Relaxed structures from a DFT study of interstitial O near the interface of SiO2 on Si0.75Ge0.25(001) strained to Si

They can include metastable forms and reference structures, such as a clean host or a free molecule. Learned potentials proposed many of the starting structures, and made any amorphous part.

A periodic cell (Ge40H12O139Si226, charge -2), relaxed in HSE06:
417
Lattice="10.8886 10.8886 0 -10.8886 10.8886 0 0.5327 0.1803 30.2467" pbc="T T T"
O -8.068 8.188 0.192
O 2.826 8.204 0.194
O -2.565 2.72 0.284
O -2.567 13.595 0.293
Si 1.678 7.105 0.617
Si 3.956 9.338 0.612
Si 4.422 15.017 0.638
Si 1.653 17.985 0.609
Si -6.944 9.306 0.651
Si -9.599 12.164 0.703
Si 1.29 12.175 0.716
Si -6.454 14.965 0.678
Si -1.734 20.007 0.748
Si -1.443 3.78 0.85
Si -3.415 7.384 0.787
Si -1.722 9.123 0.753
Si -3.633 12.443 0.789
Si 7.239 12.454 0.757
Si -1.452 14.681 0.839
Si -3.427 18.274 0.758
Si 2.837 5.41 1.855
Si 5.591 8.211 1.936
Si 2.829 16.313 1.856
Si -2.56 5.524 1.991
Si -5.295 8.199 1.963
Si 0.108 8.209 1.981
Si -8.065 10.919 1.98
Si 2.829 10.923 1.974
Si -2.576 16.419 1.977
Si 0.093 19.094 1.978
Si -2.579 10.848 2.117
Si 8.294 10.857 2.096
Si -5.198 13.624 2.1
Si 5.684 13.659 2.06
Si 0.057 2.601 2.179
Si 0.058 13.513 2.174
Si 1.515 4.064 3.312
Si -6.68 6.779 3.27
Si 4.216 6.784 3.254
Si -9.415 9.547 3.349
Si 1.482 9.557 3.35
Si -6.679 12.273 3.345
Si 4.211 12.298 3.321
Si 1.516 14.962 3.316
Si -3.892 4.149 3.404
Si -1.18 6.812 3.382
Si -4.023 9.548 3.418
Si 6.861 9.55 3.401
Si -3.884 15.037 3.408
Si -1.191 17.694 3.377
Si -1.26 12.183 3.521
Si 9.613 12.171 3.517
Si -8.014 8.172 4.665
Si -2.584 8.185 4.72
Si 2.879 8.17 4.656
Si -8.013 13.643 4.719
Si 2.878 13.648 4.715
Ge -5.351 16.341 4.742
Ge 5.538 16.339 4.749
Si -2.591 19.076 4.711
Si -2.576 2.757 4.782
Ge 0.152 5.406 4.753
Ge 0.133 10.827 4.839
Ge -5.374 10.902 4.798
Ge 5.512 10.914 4.775
Si -2.57 13.647 4.787
Ge 0.148 16.3 4.752
Ge 0.126 21.712 4.836
Ge 1.543 6.828 6.127
Si -6.728 9.495 6.145
Si 4.164 9.504 6.131
Ge -3.942 17.727 6.147
Ge 1.537 17.716 6.131
Si -1.219 4.06 6.171
Ge -3.942 6.838 6.151
Si -1.27 9.483 6.187
Ge -9.371 12.279 6.155
Ge -3.954 12.296 6.177
Ge 1.523 12.284 6.156
Ge 6.929 12.294 6.172
Si -6.692 14.969 6.15
Si -1.214 14.95 6.176
Si 4.195 14.968 6.153
Si -1.274 20.366 6.185
Si -2.577 5.424 7.518
Si 2.876 5.441 7.54
Si -5.343 8.192 7.535
Si 0.119 8.152 7.524
Si 5.543 8.197 7.526
Si -8.039 10.867 7.532
Si -2.59 10.882 7.546
Si 2.853 10.868 7.528
Si 8.295 10.881 7.542
Si -5.339 13.649 7.546
Si 5.548 13.645 7.545
Si -2.577 16.314 7.518
Si 2.874 16.33 7.542
Si 0.115 19.041 7.527
Si 0.125 2.726 7.557
Si 0.128 13.616 7.561
Si 1.519 4.065 8.888
Si -1.236 6.793 8.871
Si 4.204 6.833 8.903
Si -3.966 9.532 8.892
Si 1.484 9.508 8.876
Si 6.921 9.531 8.89
Si -6.702 12.271 8.863
Si -1.251 12.26 8.912
Si 4.186 12.269 8.864
Si 9.634 12.259 8.909
Si -3.932 14.967 8.891
Si 1.519 14.954 8.893
Si 6.955 14.965 8.888
Si -1.237 17.68 8.876
Si 4.204 17.716 8.908
Si 1.481 20.395 8.879
Si -2.591 8.156 10.217
Si -2.594 19.045 10.219
Ge 0.119 5.406 10.261
Si 2.846 8.195 10.273
Ge -5.358 10.914 10.264
Ge 0.112 10.857 10.281
Ge 5.529 10.912 10.263
Si -8.006 13.622 10.266
Si -2.591 13.63 10.292
Si 2.883 13.62 10.269
Si 8.294 13.629 10.288
Ge -5.309 16.328 10.278
Ge 0.12 16.296 10.267
Ge 5.578 16.321 10.279
Si 2.847 19.083 10.274
Ge 0.107 21.745 10.281
Si -1.285 9.471 11.633
Si 9.599 9.471 11.635
Si -1.235 4.063 11.685
Ge -3.913 6.823 11.687
Ge 1.51 6.788 11.675
Si -6.726 9.567 11.665
Si 4.162 9.566 11.667
Ge -9.357 12.25 11.667
Ge -3.997 12.302 11.709
Ge 1.534 12.25 11.673
Ge 6.889 12.303 11.706
Si 4.223 14.949 11.682
Si -6.665 14.953 11.676
Si -1.233 14.952 11.692
Ge -3.914 17.715 11.694
Ge 1.514 17.679 11.68
Si 0.142 2.712 13.025
Si 0.045 8.108 13.008
Si -5.341 8.23 12.978
Si 5.543 8.233 12.986
Si -2.654 10.814 12.982
Si 8.227 10.815 12.98
Si 0.147 13.603 13.033
Si 0.047 19 13.009
Si -2.556 5.42 13.084
Si 2.915 5.42 13.056
Si -8.031 10.896 13.122
Si 2.859 10.894 13.127
Si -2.555 16.311 13.088
Si 2.918 16.308 13.062
Si -5.359 13.673 13.16
Si 5.526 13.666 13.164
Si -1.273 12.174 14.242
Si 9.611 12.175 14.235
Si 1.429 9.428 14.315
Si 1.423 20.327 14.316
Si 1.55 4.04 14.378
Si 4.259 6.877 14.358
Si -4.012 9.512 14.404
Si 6.869 9.524 14.41
Si 1.554 14.933 14.392
Si 4.263 17.773 14.357
Si -1.255 6.797 14.481
Si -6.717 12.301 14.546
Si -3.916 15.02 14.496
Si 6.973 15.018 14.49
Si -1.25 17.688 14.482
Si 4.175 12.293 14.559
Si 0.013 10.747 15.581
Si 10.894 10.759 15.585
Si 2.813 8.15 15.702
Si -2.514 13.53 15.684
Si 8.369 13.528 15.677
Si 2.808 19.043 15.695
Ge 0.201 5.401 15.776
Ge -5.118 5.748 15.83
Ge 5.768 5.75 15.834
Si -2.643 8.2 15.797
Si 8.247 8.21 15.78
Ge 0.203 16.295 15.79
Si 3.005 2.966 15.925
Ge -5.314 10.898 15.874
Ge 5.568 10.896 15.908
Si 3.013 13.851 15.935
O 1.048 0.885 16.331
O 1.069 11.752 16.323
Si -0.824 3.623 16.946
Si -0.805 14.498 16.951
Si 4.2 4.593 17.059
Si 1.806 6.558 17.094
Si -6.925 9.608 17.09
Si 3.969 9.577 17.125
Si -1.481 9.738 17.065
Si 9.398 9.748 17.06
Si -3.597 12.031 17.114
Si 7.29 12.05 17.135
Si 4.203 15.488 17.06
Si 1.808 17.459 17.105
O 2.301 2.64 17.422
Si 0.807 12.892 17.446
O 2.313 13.508 17.433
Si 0.794 2.026 17.455
Ge -3.968 7.176 17.516
Ge 6.938 7.178 17.49
O 3.018 5.593 17.62
O -2.523 10.892 17.608
O 8.366 10.908 17.614
O 3.02 16.487 17.62
H -7.863 10.55 17.757
H 3.023 10.515 17.786
H -1.278 4.029 18.286
O -5.887 14.835 18.312
H -1.218 14.874 18.312
O 5.027 14.872 18.315
O 1.08 7.192 18.398
O -0.899 8.949 18.376
O -4.119 12.867 18.401
O 6.808 12.922 18.421
O 1.1 18.11 18.408
O -0.902 19.836 18.353
Si -5.571 8.564 18.638
Si 5.365 8.563 18.667
O 0.301 1.3 18.801
O 0.301 12.145 18.783
O -3.336 15.32 19.008
Si -4.575 14.273 19.064
Si 6.314 14.303 19.101
O -1.292 17.293 19.116
Si -0.269 18.561 19.139
O -3.348 4.484 19.151
O -1.31 6.432 19.208
Si -0.258 7.674 19.152
Si -2.867 16.864 19.317
Si -2.886 6.031 19.402
O 5.924 9.901 19.446
O -4.953 9.847 19.466
O 4.877 7.529 19.836
O -6.175 7.552 19.78
Si 0.039 1.298 20.399
Si 0.036 12.165 20.377
O 0.191 8.171 20.617
O -5.024 13.982 20.565
O 5.818 14.019 20.587
O 0.13 19.062 20.612
O -1.55 12.096 20.747
O 9.348 12.166 20.773
O 0.71 2.652 20.94
O -10.199 10.806 20.948
O 0.677 13.529 20.909
O -3.168 17.113 20.864
O -3.161 6.339 20.979
Si -5.245 10.418 20.963
Si 5.644 10.468 20.954
O 0.708 10.808 20.965
O -6.23 11.688 20.995
O 4.613 11.713 20.991
O -7.597 13.887 21.208
O 3.249 13.914 21.253
Si -6.357 7.689 21.396
Si 4.716 7.693 21.462
O 7.034 11.03 21.502
Si -6.151 13.243 21.451
Si 4.697 13.258 21.465
Si 0.06 9.458 21.588
O -3.839 10.896 21.569
Si 0.003 20.358 21.583
O 1.674 5.01 21.684
O 1.568 15.9 21.66
Si 1.842 3.387 21.819
O 3.182 7.273 21.778
O -5.957 9.215 21.788
O 4.972 9.261 21.786
O -1.528 9.709 21.8
O 9.312 9.761 21.759
Si -2.283 11.138 21.846
Si 1.776 14.287 21.816
O 3.011 18.195 21.758
Si 8.583 11.198 21.855
O -5.378 6.697 22.2
O 5.719 6.778 22.299
Si -3.889 6.122 22.422
Si -3.689 16.977 22.422
Si 2.433 6.11 22.605
Si 2.254 17.031 22.601
O -3.953 15.397 22.788
O -3.923 4.567 22.862
O 0.78 9.179 22.989
O -5.676 13.4 22.983
O 5.211 13.43 22.985
O 0.726 20.089 22.978
O 1.622 2.848 23.318
O -2.113 11.784 23.302
O 8.724 11.843 23.305
O 1.522 13.738 23.307
O 3.549 5.278 23.413
O 3.407 16.215 23.393
O -2.652 17.562 23.432
O -3.189 6.967 23.614
O 1.422 6.753 23.68
O 1.224 17.649 23.656
Si -4.671 14.387 23.806
Si 6.208 14.386 23.837
H 2.058 3.268 24.064
H 1.931 14.163 24.066
Si 0.681 8.093 24.179
Si 0.57 19.04 24.212
O -0.853 7.718 24.434
O 7.198 8.536 24.562
O -3.667 13.425 24.625
Si -2.775 12.097 24.737
O 7.229 13.479 24.665
O -0.911 18.876 24.671
Si 8.107 12.097 24.783
Si -2.283 7.224 24.932
O -5.512 15.198 24.924
O 5.313 15.254 24.873
Si 3.906 16.028 24.903
Si 4 5.137 24.951
Si -2.468 18.384 24.992
O -3.678 10.81 25.184
O 7.27 10.896 25.361
O 1.489 19.594 25.419
O 1.304 8.698 25.514
O 2.8 4.233 25.591
O 2.739 15.119 25.569
O 4.074 17.464 25.603
O 4.138 6.559 25.658
O 9.417 12.459 25.676
O -2.274 16.819 25.737
O -2.134 5.836 25.764
O -1.56 12.364 25.762
O -2.889 8.384 25.898
O -5.411 8.821 25.975
Si 7.061 9.352 26.082
Si -3.975 9.558 26.171
H 2.891 10.56 26.153
H -8.005 10.67 26.162
O 5.441 8.859 26.29
O 0.805 2.739 26.432
O 0.757 13.608 26.418
O 8.254 8.303 26.557
Si -8.717 9.479 26.643
Si -6.335 7.677 26.68
Si 2.139 9.427 26.697
Si 4.548 7.663 26.795
Si -0.696 2.276 26.866
Si 2.078 3.607 26.885
Si -0.758 13.208 26.879
Si 2.03 14.484 26.873
Si -1.898 5.212 27.239
O -1.539 14.592 27.173
Si -1.957 16.205 27.16
O -1.491 3.647 27.261
O 3.135 8.307 27.329
O -7.622 8.437 27.293
O -7.746 13.542 27.631
O 3.119 13.547 27.6
O -3.943 10.175 27.679
O 6.982 10.201 27.669
O -5.53 15.011 27.725
O 5.306 15.064 27.675
O -5.485 6.858 27.805
O 1.066 10.009 27.78
O 1.091 20.848 27.755
O 1.653 4.815 27.862
O -0.692 6.062 27.948
O 1.629 15.693 27.852
O -0.702 16.96 27.916
O 5.276 6.772 27.959
O -5.522 12.312 28.01
O 5.369 12.364 28.002
O -0.526 1.206 28.082
O -3.272 5.399 28.064
O -0.57 12.142 28.113
O -3.266 16.284 28.125
Si -6.288 13.706 28.295
Si 4.58 13.724 28.262
Si 6.035 16.354 28.345
Si -4.836 16.328 28.406
Si -4.721 11.11 28.744
Si 6.19 11.104 28.661
Si 0.588 5.557 28.808
Si 0.115 10.829 28.788
Si 11.03 10.78 28.765
Si 0.55 16.452 28.778
O -0.977 9.799 29.433
O 9.949 9.778 29.443
O 1.372 17.629 29.539
O 1.373 6.754 29.556
H -3.167 7.321 29.604
O -5.759 10.179 29.57
O 5.096 10.245 29.551
H -3.164 18.216 29.573
O -3.669 11.82 29.738
O 7.18 11.857 29.731
O 4.406 14.056 29.848
O 0.023 4.492 29.878
O -6.447 13.98 29.889
O 0.003 15.385 29.863
H 2.384 2.439 30.026
H 2.391 13.302 30.006
O -5.041 16.189 30.026
O 5.798 16.269 29.957
O -9.888 11.26 30.055
O 0.942 11.282 30.102
